We ran HSE06 on Cs$_{2}$PbZn$_{2}$Te$_{4}$ (C2/m) and found that its calculated least direct gap is 1.73 eV, its calculated band gap with spin-orbit coupling is 1.23 eV and its calculated least direct gap with spin-orbit coupling is 1.50 eV.
When Ba$_{2}$Bi$_{2}$CuMgF$_{14}$ (C2/c) is calculated with HSE06, the calculated least direct gap is 4.80 eV and the calculated band gap with spin-orbit coupling is 4.76 eV.
We ran HSE06 on CsAgAc$_{2}$F$_{8}$ (P2/m) and found that its calculated least direct gap is 5.20 eV, its calculated band gap with spin-orbit coupling is 5.04 eV and its calculated least direct gap with spin-orbit coupling is 5.13 eV.
When CdBr$_{2}$·2H$_{2}$O (C2/m) is calculated with HSE06, the calculated least direct gap is 4.34 eV and the calculated band gap with spin-orbit coupling is 4.29 eV.
When C$_{20}$H$_{24}$F$_{6}$N$_{6}$O$_{2}$Si (P$\bar{1}$) is calculated with HSE06, the calculated least direct gap is 3.72 eV and the calculated band gap with spin-orbit coupling is 3.65 eV.
When Zn$_{3}$InGaO$_{6}$ (Cm) is calculated with HSE06, the calculated least direct gap is 2.74 eV and the calculated band gap with spin-orbit coupling is 2.70 eV. Experiment gives Zn3InGaO6 (amorphous) an optical gap of 2.95 eV (298 K, nominal target composition, film Zn content differs, Tauc plot).
We ran r2SCAN+rVV10 on Li$_{8}$NpTe$_{6}$ (R$\bar{3}$) and found that its calculated least direct gap is 1.17 eV and its calculated band gap with spin-orbit coupling is 0.89 eV.
When PbTiO$_{3}$ (R$\bar{3}$c) is calculated with HSE06, the calculated least direct gap is 2.68 eV, the calculated band gap with spin-orbit coupling is 2.64 eV and the calculated least direct gap with spin-orbit coupling is 2.66 eV.
When RbFe$_{2}$PdCl$_{8}$ (C2/m) is calculated with HSE06, the calculated least direct gap is 1.56 eV.
We ran r2SCAN+rVV10 on CsAgS$_{4}$ (P2$_{1}$2$_{1}$2$_{1}$) and found that its calculated least direct gap is 2.18 eV.
When Rb$_{2}$AgF$_{4}$ (I4/mmm) is calculated with HSE06, the calculated least direct gap is 1.35 eV.
We ran r2SCAN+rVV10 on Cs$_{3}$Ta$_{2}$AsS$_{11}$ (P2$_{1}$/c) and found that its calculated least direct gap is 2.05 eV and its calculated band gap with spin-orbit coupling is 2.04 eV.